First-principles data

Within DFT-LDA, Mg-doped polar orthorhombic ZrO₂ (Pca2₁) with Mg on 3.12% of cation sites and charge-compensating vacancies on 1.56% of O sites (biaxially strained (0%) (111) film, single Zr₃₁MgO₆₃ SQS, coherent polarization reversal through the tetragonal structure) (remark: the same calculation in r2SCAN+rVV10 missed its lab check; real films switch at far lower fields) is found to have an intrinsic switching field from the maximum slope of the energy path, forward of 8.4 MV/cm and an intrinsic coercive field from max. dE/dP along the path, backward switching of 7.2 MV/cm.
Within GGA-PBEsol, the polar Pca2₁ phase of ZrO₂ with 3.12 cat.% Gd and 3.12 cat.% Nb (at zero stress, one Zr₃₀GdNbO₆₄ SQS realization, spatially uniform switching, roles of polar and spacer layers exchanged) (remark: the same calculation in r2SCAN+rVV10 missed its lab check; another path to the same state is lower; real films switch at far lower fields) is found to have an intrinsic switching field from the maximum slope of the energy path, forward of 14.1 MV/cm and an intrinsic coercive field from max. dE/dP along the path, backward switching of 13.0 MV/cm.
Within DFT-LDA, the polar Pca2₁ phase of HfO₂ with 12.5 cat.% Ga and 12.5 cat.% Nb (stress-free, one Hf₂₄Ga₄Nb₄O₆₄ SQS, homogeneous ferroelectric reversal, oxygen shifting across the cation planes via the Pbcm phase) (remark: the same calculation in r2SCAN+rVV10 missed its lab check; real films switch at far lower fields) is found to have an intrinsic switching field from the maximum slope of the energy path, forward of 14.1 MV/cm and an intrinsic coercive field from max. dE/dP along the path, backward switching of 13.3 MV/cm.
Within r2SCAN meta-GGA, polar orthorhombic (Pca21) Hf0.5Zr0.5O2 with Mg on 3.12% of the cation sites and compensating vacancies on 1.56% of the O sites ((111) film at -2% biaxial strain, one quasi-random Zr16Hf15MgO63 cell, uniform polarization reversal with the polar and spacer layers swapping roles) (remark: the same calculation in r2SCAN+rVV10 missed its lab check; real films switch at far lower fields) is found to have an intrinsic switching field from the maximum slope of the energy path, forward of 8.8 MV/cm and an intrinsic coercive field from max. dE/dP along the path, backward switching of 5.2 MV/cm.
Within r2SCAN+rVV10, polar orthorhombic (Pca21) ZrO2 ((111) film at -1% biaxial strain, uniform polarization reversal with oxygen crossing the cation planes, through Pbcm) (remark: this method missed its lab check; real films switch at far lower fields) is found to have an intrinsic switching field from the maximum slope of the energy path, forward of 13.4 MV/cm and an intrinsic coercive field from max. dE/dP along the path, backward switching of 13.4 MV/cm.
AlN (wurtzite), Mg content 8.33% and Si content 8.33% of cation sites (zero stress, single Al₄₀Mg₄Si₄N₄₈ SQS, homogeneous polarization switching via the nonpolar h-BN-like phase) was studied in r2SCAN meta-GGA (remark: the same calculation in r2SCAN+rVV10 missed its lab check; real films switch at far lower fields), where its intrinsic switching field from the maximum slope of the energy path, forward equals 32.2 MV/cm and its intrinsic coercive field from max. dE/dP along the path, backward switching equals 32.6 MV/cm.
Within r2SCAN meta-GGA, polar orthorhombic (Pca21) ZrO2 with Ta on 3.12% of the cation sites and N on 1.56% of the anion sites (stress-free, one quasi-random Zr31TaO63N cell, uniform polarization reversal through the tetragonal structure) (remark: the same calculation in r2SCAN+rVV10 missed its lab check; real films switch at far lower fields) is found to have an intrinsic switching field from the maximum slope of the energy path, forward of 9.7 MV/cm and an intrinsic coercive field from max. dE/dP along the path, backward switching of 10.7 MV/cm.
Gd-doped polar orthorhombic ZrO₂ (Pca2₁) with Gd on 6.25% of cation sites and charge-compensating vacancies on 1.56% of O sites (-1% biaxially strained (111) film, disorder represented by a single Zr₃₀Gd₂O₆₃ SQS, concerted polarization flip, polar and spacer layers exchanging roles) was studied in GGA-PBEsol (remark: the same calculation in r2SCAN+rVV10 missed its lab check; real films switch at far lower fields), where its intrinsic switching field from the maximum slope of the energy path, forward equals 5.2 MV/cm and its intrinsic coercive field from max. dE/dP along the path, backward switching equals 4.2 MV/cm.
Al–Ti co-doped polar o-phase HfO₂ (Pca2_1) with Al on 12.5% and Ti on 6.25% of cation sites, compensated by vacancies on 3.12% of O sites (at zero stress, one Hf₂₆Al₄Ti₂O₆₂ SQS realization, spatially uniform switching, roles of polar and spacer layers exchanged) was studied in DFT-LDA (remark: the same calculation in r2SCAN+rVV10 missed its lab check; the polar phase is strongly distorted; real films switch at far lower fields), where its intrinsic switching field from the maximum slope of the energy path, forward equals 8.5 MV/cm and its intrinsic coercive field from max. dE/dP along the path, backward switching equals 12.2 MV/cm.
polar o-HfO₂ with 18.8% of the cations replaced by Sn (at zero stress, one Hf₂₆Sn₆O₆₄ SQS realization, spatially uniform switching, roles of polar and spacer layers exchanged) was studied in GGA-PBEsol (remark: the same calculation in r2SCAN+rVV10 missed its lab check; real films switch at far lower fields), where its intrinsic switching field from the maximum slope of the energy path, forward equals 12.3 MV/cm and its intrinsic coercive field from max. dE/dP along the path, backward switching equals 13.9 MV/cm.
Within r2SCAN+rVV10, wurtzite AlN doped with 8.33% In on the cation sites (biaxially strained (-2%) (0001) film, single Al₄₄In₄N₄₈ SQS, coherent polarization reversal through the layered hexagonal phase) (remark: this method missed its lab check; real films switch at far lower fields) is found to have an intrinsic switching field from the maximum slope of the energy path, forward of 49.8 MV/cm and an intrinsic coercive field from max. dE/dP along the path, backward switching of 49.8 MV/cm.
wurtzite Al0.75Sc0.25N with Y on 8.33% of the cation sites ((0001) film at -1% biaxial strain, one quasi-random Al32Sc12Y4N48 cell, uniform polarization reversal through the layered hexagonal structure) was studied in r2SCAN+rVV10 (remark: this method missed its lab check; real films switch at far lower fields), where its intrinsic switching field from the maximum slope of the energy path, forward equals 29.6 MV/cm and its intrinsic coercive field from max. dE/dP along the path, backward switching equals 28.3 MV/cm.